Task: estimate the GGA-PBE result for Mg₂TiSn₃O₁₀ (Cm, No. 8) (remark: doubtful: it includes the strain energy of another functional's geometry).
Answer: ΔE_mix vs. Cmcm MgTi₂O₅ and Cmcm MgSn₂O₅ 20.93 meV/atom